DFT results

- triclinic C9H14N2O2 (P-1): r²SCAN+rVV10 mh* (2° from c) 2.1 m0, effective mass of holes at 4° to the bc-plane normal 14 m0
- monoclinic Cs3NdTm2Se6 (C2/m): r²SCAN+rVV10 hole mass along the a-axis 0.56 m0, effective hole mass parallel to b 0.56 m0, effective mass of holes along c* 4.0 m0
- monoclinic ZnV2Cl6 (C2/m): r²SCAN+U+rVV10 effective hole mass parallel to b 7.5 m0, effective mass of holes at 5° to the bc-plane normal 13 m0, mh* (5° from c) 36 m0
- SiSeBr (P2/m): r²SCAN+rVV10 hole effective mass mh* at 7° from the (001) normal 0.40 m0, hole eff. mass (7° from a) 1.7 m0, effective hole mass parallel to b 2.7 m0
- trigonal CaMnSe2 (P-3m1): DFT-r2SCAN effective mass of holes in the a–b plane 0.85 m0, c-axis hole effective mass 1.5 m0
- Ba2Sr6MnTi7O24 (Cmm2): r²SCAN+U hole mass along the a-axis 1.8 m0, effective hole mass parallel to b 1.8 m0, c-axis hole effective mass 2.3 m0
- tetragonal LuAg5F8 (I-4): DFT-r2SCAN effective mass of holes in the a–b plane 3.7 m0
- monoclinic Na3DyI6 (C2): r²SCAN+rVV10 hole effective mass mh* at 3° from the (001) normal 0.94 m0, hole eff. mass (3° from a) 2.4 m0, effective hole mass parallel to b 3.3 m0
- triclinic C20H36N2O4 (P-1): r²SCAN+rVV10 hole effective mass at 15° from the b axis 11 m0
- P21/c clinopyroxene LiScSi2O6: DFT-r2SCAN mh* (4° from c) 2.9 m0, effective hole mass parallel to b 9.1 m0, effective mass of holes at 4° to the bc-plane normal 27 m0
- monoclinic C24H16Mo3N4O9 (C2): r²SCAN+rVV10 hole effective mass mh* at 15° from the (001) normal 2.2 m0, effective hole mass parallel to b 7.9 m0, hole eff. mass (15° from a) 47 m0
- monoclinic Na2PtH2F8 (C2/m): DFT-r2SCAN effective hole mass parallel to b 29 m0, hole effective mass mh* at 17° from the (001) normal 47 m0
- monoclinic K2CeAu2Se4 (C2/m): r²SCAN+rVV10 effective hole mass parallel to b 0.36 m0, effective hole mass 23° away from the [10−1] direction 8.1 m0, effective hole mass 13° away from the [101] direction 15 m0
- trigonal ordered MgSe0.5S0.5 (P3m1): DFT-r2SCAN effective mass of holes in the a–b plane 1.3 m0, c-axis hole effective mass 8.7 m0
- monoclinic Li3PaSn2Te6 (C2/m): r²SCAN+rVV10 hole eff. mass (6° from a) 0.22 m0, effective hole mass parallel to b 0.66 m0, hole effective mass mh* at 6° from the (001) normal 1.2 m0
- P4O6S (P21/c): r²SCAN+rVV10 effective hole mass 20° away from the [10−1] direction 0.63 m0, hole eff. mass (20° from a) 1.3 m0, effective hole mass parallel to b 7.8 m0